| formula | space group | system | theory | remark | result |
|---|---|---|---|---|---|
| PdSb2(001) slab | Pa-3 | t_film = 12.9 Å | DFT-PBEsol | - | DOS near E_F (about ±0.2 eV) 0.312 states/eV per atom |
| FeNiB2 | Amm2 | (010) surface, 5.8 Å film | DFT-PBE | - | DOS near E_F (about ±0.2 eV) 0.632 states/eV per atom; DOS spin polarization near E_F -20.59 %; maximum local spin moment 2.014 μ_B |
| Heusler MnNi2Sb(110) slab | - | t_film = 4.2 Å | DFT (r2SCAN) | - | DOS near E_F (about ±0.2 eV) 0.611 states/eV per atom; DOS spin polarization near E_F -51.10 %; maximum local spin moment 4.054 μ_B |
| Fe2CoNiB2(110) slab | Fmm2 | t_film = 7.2 Å | DFT-PBEsol | - | DOS near E_F (about ±0.2 eV) 0.814 states/eV per atom; DOS spin polarization near E_F -45.45 %; maximum local spin moment 2.857 μ_B |
| W2MoReS8 | Pm | two-dimensional (2D) nanosheet, 2-layer | PBE+D3(BJ) | - | DOS near E_F (about ±0.2 eV) 0.449 states/eV per atom |
| Pd | Fm-3m | - | DFT-PBE | - | DOS near E_F (about ±0.2 eV) 2.107 states/eV per atom; Fermi-surface average of v_F 2.929 10⁵ m/s |
| CoCu(11-20) slab | P-6m2 | t_film = 8.6 Å | DFT-PBEsol | - | DOS near E_F (about ±0.2 eV) 1.053 states/eV per atom; DOS spin polarization near E_F -73.41 %; maximum local spin moment 1.802 μ_B |
| W2GeSi3 | Amm2 | - | DFT-PBEsol | doubtful | DOS near E_F (about ±0.2 eV) 0.114 states/eV per atom |
| HfCoNiSi2(100) slab | P4/nmm | t_film = 7.4 Å | DFT-PBEsol | - | DOS near E_F (about ±0.2 eV) 0.796 states/eV per atom |
| 1T-NbSe2 | - | two-dimensional (2D) nanosheet, 3-layer | PBE+D3(BJ) | - | DOS near E_F (about ±0.2 eV) 0.556 states/eV per atom |
| Pt2GeSi | - | slab cut parallel to the (100) plane, slab thickness of about 7 Å, surface indexed in the ordered cell | DFT (LDA) | - | DOS near E_F (about ±0.2 eV) 0.412 states/eV per atom |
| HfTiSi4(010) slab | Amm2 | t_film = 5.4 Å | DFT-PBE | - | DOS near E_F (about ±0.2 eV) 0.828 states/eV per atom |
| AgCu2Sn | P-6m2 | (11-20) surface, 8.1 Å film | DFT-PBEsol | doubtful: the cells may differ in a second way, such as a distortion that only some of them made, so their differences needn't come from the stated change | DOS near E_F (about ±0.2 eV) 0.316 states/eV per atom |
| rock-salt InN | Fm-3m | (001) surface, 11.8 Å film | RPBE | doubtful | DOS near E_F (about ±0.2 eV) 0.112 states/eV per atom |
| CdAl(10-10) slab | R-3m | t_film = 5.1 Å | DFT-PBE | doubtful | DOS near E_F (about ±0.2 eV) 0.274 states/eV per atom |
| D022-TiGa3(100) slab | - | t_film = 7.6 Å | DFT-PBE | - | DOS near E_F (about ±0.2 eV) 0.764 states/eV per atom |
| GdYGe2(010) slab | Amm2 | t_film = 4.3 Å | PBEsol+U | doubtful | DOS near E_F (about ±0.2 eV) 0.657 states/eV per atom; DOS spin polarization near E_F -3.67 % |
| V2WGe6 | C222 | - | DFT (LDA) | - | DOS near E_F (about ±0.2 eV) 0.521 states/eV per atom |
| TaN(10-10) slab | P6_3/mmc | t_film = 10.0 Å | DFT-PBEsol | - | DOS near E_F (about ±0.2 eV) 0.372 states/eV per atom |
| FeOCl | Pmmn | two-dimensional (2D) nanosheet, 2-layer | rev-vdW-DF2 | - | DOS near E_F (about ±0.2 eV) 1.039 states/eV per atom; DOS spin polarization near E_F -45.34 %; maximum local spin moment 3.356 μ_B |
| NiAl | - | slab cut parallel to the (110) plane, ca. 12 Å thick | DFT-PBEsol | - | DOS near E_F (about ±0.2 eV) 0.474 states/eV per atom |
| Ni2InSb(100) slab | Pmn2_1 | t_film = 7.6 Å | AM05 | - | DOS near E_F (about ±0.2 eV) 0.553 states/eV per atom |
| PtCoO2(11-20) slab | R-3m | t_film = 8.4 Å | DFT (LDA) | - | DOS near E_F (about ±0.2 eV) 0.656 states/eV per atom; DOS spin polarization near E_F -25.21 %; maximum local spin moment 1.460 μ_B |
| ScRu | - | slab cut parallel to the (110) plane, ca. 9 Å thick | DFT (LDA) | doubtful: the average over energy may be far from the value at the Fermi level itself, and can even change the other way | DOS near E_F (about ±0.2 eV) 0.947 states/eV per atom |